Q: What does r²SCAN give for SrCu2Ga in R-3m, No. 166 (remark: not checked against measurements)?
A: The areal ballistic conductance for transport normal to the (0001) plane is 0.234 ×10¹⁵ S/m², the areal ballistic conductance for transport normal to the (10-10) plane is 0.741 ×10¹⁵ S/m², the areal ballistic conductance for transport normal to the (11-20) plane is 0.726 ×10¹⁵ S/m², the areal ballistic conductance for transport normal to the (10-11) plane is 0.724 ×10¹⁵ S/m² and the ballistic conductance per area, mean over all planes is 0.610 ×10¹⁵ S/m².

Q: What does LAK give for LaMg2Ni in Cmcm, No. 63 (r²SCAN geometry, a < c < b setting)?
A: The areal ballistic conductance for transport normal to the (001) plane is 0.333 ×10¹⁵ S/m², the areal ballistic conductance for transport normal to the (100) plane is 0.478 ×10¹⁵ S/m², the areal ballistic conductance for transport normal to the (010) plane is 0.234 ×10¹⁵ S/m², the areal ballistic conductance for transport normal to the (110) plane is 0.452 ×10¹⁵ S/m², the areal ballistic conductance for transport normal to the (101) plane is 0.456 ×10¹⁵ S/m² and the areal ballistic conductance for transport normal to the (011) plane is 0.308 ×10¹⁵ S/m².

Task: estimate the HSE06 result for LiPdAl2 in Fm-3m, No. 225 (cell and coordinates from the r²SCAN meta-GGA).
Answer: areal ballistic conductance for transport normal to the (001) plane 0.669 ×10¹⁵ S/m², areal ballistic conductance for transport normal to the (110) plane 0.681 ×10¹⁵ S/m² and areal ballistic conductance for transport normal to the (111) plane 0.726 ×10¹⁵ S/m²

Task: estimate the r2SCAN with spin–orbit coupling result for Ca2InN in Cmcm, No. 63 (r²SCAN geometry, a < c < b setting).
Answer: areal ballistic conductance for transport normal to the (111) plane 0.293 ×10¹⁵ S/m²

Q: What does HSE06 give for Sr4In2N in I41/amd, No. 141 (cell and coordinates from the r²SCAN meta-GGA)?
A: The areal ballistic conductance for transport normal to the (001) plane is 0.0475 ×10¹⁵ S/m², the areal ballistic conductance for transport normal to the (100) plane is 0.207 ×10¹⁵ S/m², the areal ballistic conductance for transport normal to the (110) plane is 0.214 ×10¹⁵ S/m², the areal ballistic conductance for transport normal to the (101) plane is 0.205 ×10¹⁵ S/m² and the areal ballistic conductance for transport normal to the (111) plane is 0.213 ×10¹⁵ S/m².

Q: What does LAK give for Mg (magnesium metal) in I4/mmm, No. 139 (remark: not checked against measurements; the lattice has imaginary phonons at 295 K in one or more functionals)?
A: The areal ballistic conductance for transport normal to the (001) plane is 0.911 ×10¹⁵ S/m², the areal ballistic conductance for transport normal to the (100) plane is 0.912 ×10¹⁵ S/m², the areal ballistic conductance for transport normal to the (110) plane is 0.914 ×10¹⁵ S/m², the areal ballistic conductance for transport normal to the (101) plane is 0.911 ×10¹⁵ S/m², the areal ballistic conductance for transport normal to the (111) plane is 0.913 ×10¹⁵ S/m² and the ballistic conductance per area, mean over all planes is 0.910 ×10¹⁵ S/m².

Q: What does r2SCAN with spin–orbit coupling give for YPd in Cmcm, No. 63 (r²SCAN geometry, a < c < b setting)?
A: The areal ballistic conductance for transport normal to the (111) plane is 0.663 ×10¹⁵ S/m².

Q: What does LAK give for Pt2Mo-type VNi2 (r²SCAN geometry, a < b < c setting)?
A: The areal ballistic conductance for transport normal to the (111) plane is 1.31 ×10¹⁵ S/m².